Simulation summary

r2SCAN predicts that AuAg2CuIn (space group R3m) has a formation energy of 0.07 eV per atom. PBEsol gives In2NSb (space group P4/mmm) a density of states within about 0.2 eV of the Fermi level of 0.580 states/eV per atom and a mean Fermi velocity of 5.341 10⁵ m/s. LDA predicts that a two-dimensional structure of TiSnS4 (remark: doubtful: it includes the strain energy of another functional's geometry) has a formation energy of -0.85 eV per atom. LDA gives LaCu (space group Pm-3m) (using the LaAg cell parameters) a density of states within about 0.2 eV of the Fermi level of 1.054 states/eV per atom and a mean Fermi velocity of 4.439 10⁵ m/s.